DFT results

| formula | symmetry | case | method | remark | result |
|---|---|---|---|---|---|
| YNi4Sn | Cmmm | - | AM05 | - | mean density of states in a window of roughly ±0.4 eV centred on EF 0.831 states/eV per atom |
| MgLaAgGe2 | F222 | - | HSE06 | - | mean density of states in a window of roughly ±0.4 eV centred on EF 0.371 states/eV per atom; maximum zone-centre vibrational frequency of the computational cell 267.1 1/cm |
| Mg4ScAg3 | Im-3m | - | r2SCAN-L | - | mean density of states in a window of roughly ±0.4 eV centred on EF 0.631 states/eV per atom |
| MgCd2Ir2Ag | I4mm | - | HSE06 | - | mean density of states in a window of roughly ±0.4 eV centred on EF 0.283 states/eV per atom; Mg3Ir2Ag–Cd3Ir2Ag mixing energy (P4/mmm endmembers as reference) -4.449 meV per atom |
| In3Ga3N2P2As2 | P1 | - | PBEsol | - | mean density of states in a window of roughly ±0.4 eV centred on EF 0.089 states/eV per atom; Hill-averaged shear modulus GH 40.30 GPa; Young's modulus (Voigt–Reuss–Hill average) 104.1 GPa; maximum zone-centre vibrational frequency of the computational cell 537.3 1/cm; Ga3NPAs–In3NPAs mixing energy (Cm endmembers as reference) 54.20 meV per atom; VRH Poisson's ratio 0.292 |
| Ta3NbV6Al2 | R3m | - | PBEsol | - | mean density of states in a window of roughly ±0.4 eV centred on EF 1.052 states/eV per atom; Hill-averaged shear modulus GH 76.56 GPa; Young's modulus (Voigt–Reuss–Hill average) 202.7 GPa; maximum zone-centre vibrational frequency of the computational cell 465.0 1/cm; Nb2V3Al–Ta2V3Al mixing energy (R-3m endmembers as reference) 0.143 meV per atom; VRH Poisson's ratio 0.324 |
| Sc2Pt4ZnCd | Cmmm | - | rMS-RPBEl | - | mean density of states in a window of roughly ±0.4 eV centred on EF 0.313 states/eV per atom |
| AlIn3NP2As | Pm | - | LDA | - | mean density of states in a window of roughly ±0.4 eV centred on EF 0.090 states/eV per atom; Al4NP2As–In4NP2As mixing energy (Pm endmembers as reference) 51.16 meV per atom |
| TaNbW2Mo8 | P-1 | biaxial ε∥ = +2.4%, (100) plane | r2SCAN+SOC | - | mean density of states in a window of roughly ±0.4 eV centred on EF 0.473 states/eV per atom |
| Ir4PdAuZn6 | I4/mmm | +2% uniaxial strain along [001] | HSEsol | - | mean density of states in a window of roughly ±0.4 eV centred on EF 0.279 states/eV per atom; E(ε) − E(0) 2.620 meV per atom; uniaxial stress (tension positive) 2.985 GPa |
| SrCa2Ag2Zn | C2/m | - | PBEsol | - | mean density of states in a window of roughly ±0.4 eV centred on EF 0.719 states/eV per atom; Hill-averaged shear modulus GH 15.99 GPa; Young's modulus (Voigt–Reuss–Hill average) 41.90 GPa; maximum zone-centre vibrational frequency of the computational cell 180.6 1/cm; Ca3Ag2Zn–Sr3Ag2Zn mixing energy (Cmmm endmembers as reference) 14.13 meV per atom; VRH Poisson's ratio 0.310 |
| cadmium(II) oxide | Fm-3m | - | rMS-RPBEl | - | mean density of states in a window of roughly ±0.4 eV centred on EF 0.334 states/eV per atom |
| TaVCu6Zn4 | I4/mmm | P = 5 GPa | r²SCAN | - | mean density of states in a window of roughly ±0.4 eV centred on EF 0.463 states/eV per atom |
| Ga4BiSb3 | P-43m | - | WC | - | mean density of states in a window of roughly ±0.4 eV centred on EF 0.054 states/eV per atom |
| Zr3As4 | I-43d | - | r2SCAN+SOC | - | mean density of states in a window of roughly ±0.4 eV centred on EF 0.208 states/eV per atom |
| ZrTiTa4Mo6 | C2/m | P = 7.5 GPa | r2SCAN+SOC | - | mean density of states in a window of roughly ±0.4 eV centred on EF 0.949 states/eV per atom |
| chromium metal | Pm-3n | - | r²SCAN | - | mean density of states in a window of roughly ±0.4 eV centred on EF 0.723 states/eV per atom |
| HfNbRuN3 | P312 | - | optB86b-vdW | - | mean density of states in a window of roughly ±0.4 eV centred on EF 0.570 states/eV per atom |
| Sc5Nb2O12 | C2/m | keeping the La5Nb2O12 lattice | BEEF-vdW | doubtful: a missing or small moment may come from starting with too little spin, or none | mean density of states in a window of roughly ±0.4 eV centred on EF 0.131 states/eV per atom |
| Sc8LiMg3 | Cm | - | r²SCAN | - | mean density of states in a window of roughly ±0.4 eV centred on EF 1.235 states/eV per atom; maximum zone-centre vibrational frequency of the computational cell 316.3 1/cm; Sc2Mg–Sc2Li mixing energy (Cmcm endmembers as reference) 5.454 meV per atom |
| C16 Zr2Ni | - | - | LDA | - | mean density of states in a window of roughly ±0.4 eV centred on EF 1.165 states/eV per atom |
| In5AlN3P3 | P3m1 | - | HSE12s | - | mean density of states in a window of roughly ±0.4 eV centred on EF 0.038 states/eV per atom; Hill-averaged shear modulus GH 43.66 GPa; Young's modulus (Voigt–Reuss–Hill average) 114.4 GPa; elastic constant C11 158.0 GPa; elastic constant C12 69.00 GPa; elastic constant C13 63.89 GPa |
| niobium phosphide | I4_1md | - | PBEsol | - | mean density of states in a window of roughly ±0.4 eV centred on EF 0.256 states/eV per atom |
| Ti2Ta2Cr | P-1 | - | r²SCAN | - | mean density of states in a window of roughly ±0.4 eV centred on EF 1.199 states/eV per atom; maximum zone-centre vibrational frequency of the computational cell 268.8 1/cm |
| HfZrTa2Se8 | C2/m | - | rVV10 | - | mean density of states in a window of roughly ±0.4 eV centred on EF 0.391 states/eV per atom; Hill-averaged shear modulus GH 25.09 GPa; Young's modulus (Voigt–Reuss–Hill average) 61.94 GPa; maximum zone-centre vibrational frequency of the computational cell 251.7 1/cm; HfTaSe4–ZrTaSe4 mixing energy (P-3m1 endmembers as reference) 0.144 meV per atom; VRH Poisson's ratio 0.234 |
| ZrV2GaN | Cmcm | - | r²SCAN | - | mean density of states in a window of roughly ±0.4 eV centred on EF 0.677 states/eV per atom; maximum zone-centre vibrational frequency of the computational cell 586.6 1/cm; Zr3GaN–V3GaN mixing energy (Cmcm endmembers as reference) 98.26 meV per atom |
| Ga7P3Bi2Sb2 | R3m | keeping the In7P3Bi2Sb2 lattice | r²SCAN | - | mean density of states in a window of roughly ±0.4 eV centred on EF 0.138 states/eV per atom |
| Ti2Cu5Pd | I4/mmm | - | r²SCAN | - | mean density of states in a window of roughly ±0.4 eV centred on EF 1.013 states/eV per atom; spin polarisation near the Fermi level 29.64 %; maximum zone-centre vibrational frequency of the computational cell 246.9 1/cm; maximum site-projected spin moment 0.914 μ_B |
| Ta4SbAs7 | P1 | - | PBEsol | - | mean density of states in a window of roughly ±0.4 eV centred on EF 0.140 states/eV per atom; TaAs2–TaSb2 mixing energy (C2/m endmembers as reference) 19.04 meV per atom |
| Y6C2NO3 | C2/m | - | r²SCAN | - | mean density of states in a window of roughly ±0.4 eV centred on EF 0.135 states/eV per atom |
| Zr2IClBr4 | Pm | - | rVV10 | - | mean density of states in a window of roughly ±0.4 eV centred on EF 0.630 states/eV per atom; Hill-averaged shear modulus GH 8.97 GPa; Young's modulus (Voigt–Reuss–Hill average) 22.59 GPa; maximum zone-centre vibrational frequency of the computational cell 286.3 1/cm; ZrIBr2–ZrClBr2 mixing energy (Ama2 endmembers as reference) 2.402 meV per atom; VRH Poisson's ratio 0.260 |
| B2 YIr | - | - | r2SCAN+rVV10 | - | mean density of states in a window of roughly ±0.4 eV centred on EF 0.400 states/eV per atom |